Compound & Space group & System & Functional & Remark & Result \\
\hline
BiSc(BO3)2 & R-3 & N on O's site & DD-RSH-CAM & - & transition level above valence band (+3/+2) 0.39 eV; transition level below conduction band (+3/+2) 5.97 eV; transition level above valence band (0/-1) 2.49 eV; transition level below conduction band (0/-1) 3.87 eV \\
monoclinic GeSiSe3 & C2/m, monoclinic & substitutional Al on the Si site (Al_Si) & r²SCAN+rVV10 with HSE06 band edges & further charges may be stable & transition level above valence band (0/-1) 0.14 eV; transition level below conduction band (0/-1) 1.40 eV \\
brannerite-type magnesium metavanadate & - & Mg-on-vanadium antisite defect (Mg_V) & r²SCAN with HSE06 band edges & - & transition level above valence band (-2/-3) 3.04 eV; transition level below conduction band (-2/-3) 1.12 eV \\
orthorhombic Hf3O3N2 & Cmcm, orthorhombic & substitutional Er on the Hf site (Er_Hf), 4c position, (x, y, z) = (0, 0.19, 0.25) & r²SCAN with HSE06 band edges & further charges may be stable; 4f levels left out & transition level above valence band (0/-1) 0.50 eV; transition level below conduction band (0/-1) 4.08 eV \\
monoclinic ZrSi2O6 & C2/c, monoclinic & substitutional Al on the Si site (Al_Si) & HSE06 & - & transition level above valence band (0/-1) 0.97 eV; transition level below conduction band (0/-1) 5.82 eV \\
T-yttrium tantalate & I4_1/a, tetragonal & Ta self-interstitial (Ta_i) & HSE06 & further charges may be stable & transition level above valence band (+5/+4) 2.85 eV; transition level below conduction band (+5/+4) 3.21 eV; transition level above valence band (+4/+3) 3.07 eV; transition level below conduction band (+4/+3) 2.98 eV; transition level above valence band (+3/+1) 3.88 eV; transition level below conduction band (+3/+1) 2.17 eV \\
orthorhombic ordered In0.5Al0.5N & Pna2_1, orthorhombic & substitutional Mg on the In site (Mg_In) & HSE06 & further charges may be stable & transition level above valence band (0/-1) 0.50 eV; transition level below conduction band (0/-1) 2.27 eV \\
Sr2LaGaO5 & Fmmm & V on Ga's site & HSE06 & - & transition level above valence band (+2/+1) 1.98 eV; transition level below conduction band (+2/+1) 3.01 eV; transition level above valence band (+1/0) 2.92 eV; transition level below conduction band (+1/0) 2.07 eV; transition level above valence band (0/-1) 3.93 eV; transition level below conduction band (0/-1) 1.06 eV \\